Crystal  Case  Method  Remark  Saddle-point energy with respect to the gaseous reactant [eV]
the reaction Ru(C2H5)Cp(CO)2* → Ru(C2H4)Cp(CO)2* + H* on Ru(10-15) precovered with 8.9 O per nm²  1.69 nm² cell  optB88-vdW//rev-vdW-DF2  the same calculation in rev-vdW-DF2 missed its lab check on clean surfaces' barriers; the layer has a lower arrangement that the search missed; the layer rearranges into a higher form than its reference, and a lower one may exist; the search may have missed a lower arrangement of the layer; further bonds break past the saddle  -0.53
reaction Ir(cod)(Cp)* → Ir(Cp)* + cod* on Ir(211) precovered with 1.6 (Cp) per nm²  1.82 nm² cell, cod: 1,5-cyclooctadiene  r2SCAN+rVV10//rev-vdW-DF2  the same calculation in rev-vdW-DF2 missed its lab check on clean surfaces' barriers; the barrier may be far too high, as the path may not begin at the reactant's lowest pose; the path may rise further; any barrier to entering the layer is left out; only an estimate, as no saddle converged  -0.63
the reaction Mo((CH3)3CN)2(N(CH3)2)2* → Mo((CH3)3CN)(N(CH3)2)2* + (CH3)3CN* on Mo(321) precovered with 16.2 B per nm²  1.67 nm² cell  optB88-vdW//rev-vdW-DF2  the same calculation in rev-vdW-DF2 missed its lab check on clean surfaces' barriers; the barrier may be far too high, as the path may not begin at the reactant's lowest pose; the surface itself rearranges; only an estimate, as no saddle converged  -3.57